Compound, Space group, Case, Method, Remark, Result
bixbyite yttrium sesquioxide, -, "copper-on-yttrium substitution, Y site, CN = 6 (O), d_avg = 2.28 Å, M = 2 μB (q = 0), 1 μB (q = -1), metastable at q = -1", DD-r2SCAN, such values missed their lab check, "Franck–Condon shift dFC in charge state 0, from the geometry of charge state -1 1.21 eV; electron–phonon coupling strength (Huang–Rhys factor) in charge state 0, from the geometry of charge state -1 31; effective phonon energy ħΩ in charge state 0, along the 0/-1 configuration coordinate 34 meV; Franck–Condon shift dFC in charge state -1, from the geometry of charge state 0 1.32 eV; electron–phonon coupling strength (Huang–Rhys factor) in charge state -1, from the geometry of charge state 0 40; effective phonon energy ħΩ in charge state -1, along the 0/-1 configuration coordinate 29 meV"
alpha-Al2O3, R-3c, "C on Al's site, net spin 0 μB at charge +1 and 1 μB at charge 0", r²SCAN, such values missed their lab check, "Franck–Condon shift dFC in charge state +1, from the geometry of charge state 0 2.06 eV; electron–phonon coupling strength (Huang–Rhys factor) in charge state +1, from the geometry of charge state 0 24; effective phonon energy ħΩ in charge state +1, along the +1/0 configuration coordinate 82 meV; Franck–Condon shift dFC in charge state 0, from the geometry of charge state +1 1.84 eV; electron–phonon coupling strength (Huang–Rhys factor) in charge state 0, from the geometry of charge state +1 23; effective phonon energy ħΩ in charge state 0, along the +1/0 configuration coordinate 76 meV"
rhombohedral perovskite lanthanum aluminium oxide, -, "missing aluminum atom, total spin moment of 2 μB in the +1 charge state and 1 μB in the 0 charge state, with a metastable structure in the 0 charge state", HISS, the same atoms are lower as another defect; such values missed their lab check, "Franck–Condon shift dFC in charge state +1, from the geometry of charge state 0 1.34 eV; electron–phonon coupling strength (Huang–Rhys factor) in charge state +1, from the geometry of charge state 0 45; effective phonon energy ħΩ in charge state +1, along the +1/0 configuration coordinate 25 meV; Franck–Condon shift dFC in charge state 0, from the geometry of charge state +1 1.66 eV; electron–phonon coupling strength (Huang–Rhys factor) in charge state 0, from the geometry of charge state +1 53; effective phonon energy ħΩ in charge state 0, along the +1/0 configuration coordinate 27 meV"
wurtzite AlN, P63mc, "Ca on Al's site next to a vacancy of N, net spin 1 μB at charge -1 and 0 μB at charge -2", HSE, such values missed their lab check, "Franck–Condon shift dFC in charge state -1, from the geometry of charge state -2 0.74 eV; electron–phonon coupling strength (Huang–Rhys factor) in charge state -1, from the geometry of charge state -2 13; effective phonon energy ħΩ in charge state -1, along the -1/-2 configuration coordinate 48 meV; Franck–Condon shift dFC in charge state -2, from the geometry of charge state -1 0.70 eV; electron–phonon coupling strength (Huang–Rhys factor) in charge state -2, from the geometry of charge state -1 12; effective phonon energy ħΩ in charge state -2, along the -1/-2 configuration coordinate 49 meV"
anatase titanium(IV) oxide, -, "zinc-on-titanium substitution, total spin moment of 1 μB in the +1 charge state and 0 μB in the 0 charge state", r²SCAN, the same atoms are lower as another defect; from an extrapolated curve; such values missed their lab check, "Franck–Condon shift dFC in charge state +1, from the geometry of charge state 0 0.84 eV; electron–phonon coupling strength (Huang–Rhys factor) in charge state +1, from the geometry of charge state 0 20"
diamond (carbon), -, "single vacancy adjacent to a substitutional sulfur atom, total spin moment of 0 μB in the 0 charge state and 1 μB in the -1 charge state", DD-r2SCAN, such values missed their lab check, "Franck–Condon shift dFC in charge state 0, from the geometry of charge state -1 0.22 eV; electron–phonon coupling strength (Huang–Rhys factor) in charge state 0, from the geometry of charge state -1 2.3; effective phonon energy ħΩ in charge state 0, along the 0/-1 configuration coordinate 92 meV; Franck–Condon shift dFC in charge state -1, from the geometry of charge state 0 0.22 eV; electron–phonon coupling strength (Huang–Rhys factor) in charge state -1, from the geometry of charge state 0 2.3; effective phonon energy ħΩ in charge state -1, along the 0/-1 configuration coordinate 92 meV"
4H-SiC, P63mc, "vanadium (V, which isn't a vacancy) on Si's site next to a vacancy of C, on the hexagonal site of C and the quasi-cubic site of Si, net spin 0 μB at charge -1 and 1 μB at charge -2, in a metastable form at charge -1", HISS, may be a broken-symmetry spin state; such values missed their lab check, "Franck–Condon shift dFC in charge state -1, from the geometry of charge state -2 0.53 eV; electron–phonon coupling strength (Huang–Rhys factor) in charge state -1, from the geometry of charge state -2 11; effective phonon energy ħΩ in charge state -1, along the -1/-2 configuration coordinate 44 meV; Franck–Condon shift dFC in charge state -2, from the geometry of charge state -1 0.52 eV; electron–phonon coupling strength (Huang–Rhys factor) in charge state -2, from the geometry of charge state -1 9.9; effective phonon energy ħΩ in charge state -2, along the -1/-2 configuration coordinate 47 meV"
tetragonal SrTiO3, I4/mcm, "Ir on Ti's site, net spin 3 μB at charge +2 and 2 μB at charge +1", HISS, depends on the cell's size; may include a distortion of the host itself; such values missed their lab check, "Franck–Condon shift dFC in charge state +2, from the geometry of charge state +1 0.95 eV; electron–phonon coupling strength (Huang–Rhys factor) in charge state +2, from the geometry of charge state +1 17; effective phonon energy ħΩ in charge state +2, along the +2/+1 configuration coordinate 46 meV; Franck–Condon shift dFC in charge state +1, from the geometry of charge state +2 0.98 eV; electron–phonon coupling strength (Huang–Rhys factor) in charge state +1, from the geometry of charge state +2 17; effective phonon energy ħΩ in charge state +1, along the +2/+1 configuration coordinate 48 meV"
zinc blende gallium monoarsenide, -, "missing arsenic atom adjacent to a beryllium-on-gallium substitution, total spin moment of 0 μB in the +2 charge state and 1 μB in the +1 charge state", r²SCAN, one charge is never the lowest (negative U); such values missed their lab check, "Franck–Condon shift dFC in charge state +2, from the geometry of charge state +1 0.45 eV; electron–phonon coupling strength (Huang–Rhys factor) in charge state +2, from the geometry of charge state +1 36; effective phonon energy ħΩ in charge state +2, along the +2/+1 configuration coordinate 12 meV; Franck–Condon shift dFC in charge state +1, from the geometry of charge state +2 0.35 eV; electron–phonon coupling strength (Huang–Rhys factor) in charge state +1, from the geometry of charge state +2 31; effective phonon energy ħΩ in charge state +1, along the +2/+1 configuration coordinate 11 meV"
rutile SnO2, P42/mnm, "C on O's site, net spin 1 μB at charge +5 and 0 μB at charge +4, in a metastable form at charge +4", DD-r2SCAN, it has rearranged away from the named sites; one charge is never the lowest (negative U); the same atoms are lower as another defect; an unsure charge correction; such values missed their lab check, "Franck–Condon shift dFC in charge state +5, from the geometry of charge state +4 1.09 eV; electron–phonon coupling strength (Huang–Rhys factor) in charge state +5, from the geometry of charge state +4 50; effective phonon energy ħΩ in charge state +5, along the +5/+4 configuration coordinate 17 meV; Franck–Condon shift dFC in charge state +4, from the geometry of charge state +5 0.77 eV; electron–phonon coupling strength (Huang–Rhys factor) in charge state +4, from the geometry of charge state +5 31; effective phonon energy ħΩ in charge state +4, along the +5/+4 configuration coordinate 18 meV"
ZnTe (zinc telluride), F-43m, "copper-on-zinc substitution, total spin moment of 1 μB in the 0 charge state and 0 μB in the -1 charge state", DD-r2SCAN, such values missed their lab check, "Franck–Condon shift dFC in charge state 0, from the geometry of charge state -1 0.08 eV; electron–phonon coupling strength (Huang–Rhys factor) in charge state 0, from the geometry of charge state -1 5.9; effective phonon energy ħΩ in charge state 0, along the 0/-1 configuration coordinate 11 meV; Franck–Condon shift dFC in charge state -1, from the geometry of charge state 0 0.10 eV; electron–phonon coupling strength (Huang–Rhys factor) in charge state -1, from the geometry of charge state 0 6.6; effective phonon energy ħΩ in charge state -1, along the 0/-1 configuration coordinate 12 meV"
wurtzite zinc monoxide, -, "hydrogen at an interstitial site adjacent to a tin-on-zinc substitution, total spin moment of 0 μB in the +3 charge state and 1 μB in the +2 charge state, with a metastable structure in the +3 charge state", r²SCAN, one charge is never the lowest (negative U); the pair isn't bound at some charges; from an extrapolated curve; such values missed their lab check, "Franck–Condon shift dFC in charge state +2, from the geometry of charge state +3 0.61 eV"
quartz (silicon(IV) oxide), P3221, "arsenic-on-silicon substitution adjacent to an aluminum-on-silicon substitution, total spin moment of 1 μB in the -1 charge state and 0 μB in the -2 charge state", r²SCAN, one charge is never the lowest (negative U); the pair isn't bound at some charges; such values missed their lab check, "Franck–Condon shift dFC in charge state -1, from the geometry of charge state -2 1.52 eV; electron–phonon coupling strength (Huang–Rhys factor) in charge state -1, from the geometry of charge state -2 38; effective phonon energy ħΩ in charge state -1, along the -1/-2 configuration coordinate 33 meV; Franck–Condon shift dFC in charge state -2, from the geometry of charge state -1 1.76 eV; electron–phonon coupling strength (Huang–Rhys factor) in charge state -2, from the geometry of charge state -1 41; effective phonon energy ħΩ in charge state -2, along the -1/-2 configuration coordinate 37 meV"
monoclinic HfO2, P21/c, "interstitial W, net spin 0 μB at charge +6 and 1 μB at charge +5", HISS, an unsure charge correction; such values missed their lab check, "Franck–Condon shift dFC in charge state +6, from the geometry of charge state +5 1.00 eV; electron–phonon coupling strength (Huang–Rhys factor) in charge state +6, from the geometry of charge state +5 25; effective phonon energy ħΩ in charge state +6, along the +6/+5 configuration coordinate 34 meV; Franck–Condon shift dFC in charge state +5, from the geometry of charge state +6 1.05 eV; electron–phonon coupling strength (Huang–Rhys factor) in charge state +5, from the geometry of charge state +6 25; effective phonon energy ħΩ in charge state +5, along the +6/+5 configuration coordinate 35 meV"
monoclinic zirconium(IV) oxide, -, "arsenic-on-oxygen substitution, O site, CN = 3 (Zr), d_avg = 2.09 Å, M = 1 μB (q = +6), 0 μB (q = +5), metastable at q = +5", HISS, it has rearranged away from the named sites; one charge is never the lowest (negative U); an unsure charge correction; such values missed their lab check, "Franck–Condon shift dFC in charge state +6, from the geometry of charge state +5 1.45 eV; electron–phonon coupling strength (Huang–Rhys factor) in charge state +6, from the geometry of charge state +5 44; effective phonon energy ħΩ in charge state +6, along the +6/+5 configuration coordinate 29 meV; Franck–Condon shift dFC in charge state +5, from the geometry of charge state +6 1.75 eV; electron–phonon coupling strength (Huang–Rhys factor) in charge state +5, from the geometry of charge state +6 51; effective phonon energy ħΩ in charge state +5, along the +6/+5 configuration coordinate 31 meV"
zinc blende GeSi, -, chromium-on-germanium substitution, HSE, "unreliable, as a larger cell changes the relaxation energy greatly; this method missed its lab check on levels", Franck–Condon relaxation energy on hole trapping by the -1 charge state 0.20 eV
zinc blende cadmium(II) telluride, -, "germanium-on-cadmium substitution, total spin moment of 1 μB in the +1 charge state and 0 μB in the 0 charge state", HSE, such values missed their lab check, "Franck–Condon shift dFC in charge state +1, from the geometry of charge state 0 0.28 eV; electron–phonon coupling strength (Huang–Rhys factor) in charge state +1, from the geometry of charge state 0 21; effective phonon energy ħΩ in charge state +1, along the +1/0 configuration coordinate 12 meV; Franck–Condon shift dFC in charge state 0, from the geometry of charge state +1 0.30 eV; electron–phonon coupling strength (Huang–Rhys factor) in charge state 0, from the geometry of charge state +1 23; effective phonon energy ħΩ in charge state 0, along the +1/0 configuration coordinate 12 meV"
monoclinic gallium sesquioxide, -, "missing gallium atom adjacent to a zirconium-on-gallium substitution, at Ga sites with 4 O neighbors (average 1.84 Å) and 4 O neighbors (average 1.84 Å), spin moment 2 μB in the +2 charge state and 1 μB in the +1 charge state", r²SCAN, the same atoms are lower as another defect; one charge is never the lowest (negative U); the spin is unsure; the pair isn't bound at some charges; such values missed their lab check, "Franck–Condon shift dFC in charge state +1, from the geometry of charge state +2 2.18 eV"
HfZrO4 (hafnium zirconate), Pc, "native oxygen interstitial, total spin moment of 1 μB in the +1 charge state and 0 μB in the 0 charge state", HSE, one charge is never the lowest (negative U); such values missed their lab check, "Franck–Condon shift dFC in charge state +1, from the geometry of charge state 0 1.05 eV; electron–phonon coupling strength (Huang–Rhys factor) in charge state +1, from the geometry of charge state 0 27; effective phonon energy ħΩ in charge state +1, along the +1/0 configuration coordinate 33 meV; Franck–Condon shift dFC in charge state 0, from the geometry of charge state +1 1.33 eV; electron–phonon coupling strength (Huang–Rhys factor) in charge state 0, from the geometry of charge state +1 33; effective phonon energy ħΩ in charge state 0, along the +1/0 configuration coordinate 35 meV"
3C-gallium monophosphide, -, "molybdenum-on-gallium substitution, total spin moment of 2 μB in the +1 charge state and 1 μB in the 0 charge state", r²SCAN, such values missed their lab check, "Franck–Condon shift dFC in charge state +1, from the geometry of charge state 0 0.08 eV; electron–phonon coupling strength (Huang–Rhys factor) in charge state +1, from the geometry of charge state 0 3.1; effective phonon energy ħΩ in charge state +1, along the +1/0 configuration coordinate 23 meV; Franck–Condon shift dFC in charge state 0, from the geometry of charge state +1 0.08 eV; electron–phonon coupling strength (Huang–Rhys factor) in charge state 0, from the geometry of charge state +1 3.1; effective phonon energy ħΩ in charge state 0, along the +1/0 configuration coordinate 23 meV"
β-trisilicon tetranitride, -, "titanium-on-silicon substitution adjacent to a carbon-on-silicon substitution, total spin moment of 0 μB in the 0 charge state and 1 μB in the -1 charge state, with a metastable structure in the 0 charge state", HSE, such values missed their lab check, "Franck–Condon shift dFC in charge state 0, from the geometry of charge state -1 0.70 eV; electron–phonon coupling strength (Huang–Rhys factor) in charge state 0, from the geometry of charge state -1 8.8; effective phonon energy ħΩ in charge state 0, along the 0/-1 configuration coordinate 68 meV; Franck–Condon shift dFC in charge state -1, from the geometry of charge state 0 0.71 eV; electron–phonon coupling strength (Huang–Rhys factor) in charge state -1, from the geometry of charge state 0 9.1; effective phonon energy ħΩ in charge state -1, along the 0/-1 configuration coordinate 67 meV"
hafnon (hafnium(IV) silicate), -, "zinc-on-hafnium substitution, total spin moment of 1 μB in the +1 charge state and 0 μB in the 0 charge state", r²SCAN, the same atoms are lower as another defect; the spin is unsure; one charge would lose its carrier to a band; from an extrapolated curve; such values missed their lab check, "Franck–Condon shift dFC in charge state +1, from the geometry of charge state 0 0.35 eV; electron–phonon coupling strength (Huang–Rhys factor) in charge state +1, from the geometry of charge state 0 5.0"
BN (boron nitride), F-43m, "native nitrogen interstitial, total spin moment of 1 μB in the 0 charge state and 0 μB in the -1 charge state", HSE, such values missed their lab check, "Franck–Condon shift dFC in charge state 0, from the geometry of charge state -1 0.68 eV; electron–phonon coupling strength (Huang–Rhys factor) in charge state 0, from the geometry of charge state -1 5.9; effective phonon energy ħΩ in charge state 0, along the 0/-1 configuration coordinate 107 meV; Franck–Condon shift dFC in charge state -1, from the geometry of charge state 0 0.72 eV; electron–phonon coupling strength (Huang–Rhys factor) in charge state -1, from the geometry of charge state 0 6.1; effective phonon energy ħΩ in charge state -1, along the 0/-1 configuration coordinate 109 meV"
diamond cubic elemental silicon, -, "sodium at an interstitial site adjacent to a substitutional carbon atom, total spin moment of 0 μB in the +1 charge state and 1 μB in the 0 charge state", r²SCAN, a lower electronic state was found; one charge is never the lowest (negative U); the pair isn't bound at some charges; such values missed their lab check, "Franck–Condon shift dFC in charge state +1, from the geometry of charge state 0 0.90 eV"
cubic calcium difluoride, -, "missing calcium atom, total spin moment of 1 μB in the +1 charge state and 0 μB in the 0 charge state", HISS, from an extrapolated curve; such values missed their lab check, "Franck–Condon shift dFC in charge state +1, from the geometry of charge state 0 2.21 eV"
argutite (germanium(IV) oxide), -, "cadmium-on-germanium substitution, total spin moment of 2 μB in the 0 charge state and 1 μB in the -1 charge state", DD-r2SCAN, such values missed their lab check, "Franck–Condon shift dFC in charge state 0, from the geometry of charge state -1 0.71 eV; electron–phonon coupling strength (Huang–Rhys factor) in charge state 0, from the geometry of charge state -1 9.9; effective phonon energy ħΩ in charge state 0, along the 0/-1 configuration coordinate 62 meV; Franck–Condon shift dFC in charge state -1, from the geometry of charge state 0 0.76 eV; electron–phonon coupling strength (Huang–Rhys factor) in charge state -1, from the geometry of charge state 0 10; effective phonon energy ħΩ in charge state -1, along the 0/-1 configuration coordinate 66 meV"
wurtzite gallium mononitride, P63mc, "calcium-on-gallium substitution adjacent to a boron-on-gallium substitution, total spin moment of 2 μB in the +1 charge state and 1 μB in the 0 charge state", HSE, the same atoms are lower as another defect; from an extrapolated curve; such values missed their lab check, "Franck–Condon shift dFC in charge state +1, from the geometry of charge state 0 0.51 eV; electron–phonon coupling strength (Huang–Rhys factor) in charge state +1, from the geometry of charge state 0 14"
zinc-blende BP, F-43m, Li on B's site, HSE, "unreliable, as a larger cell changes the relaxation energy greatly", Franck–Condon relaxation energy on hole trapping by the -2 charge state 0.16 eV; mean phonon energy ħω for hole capture at q = -2 81 meV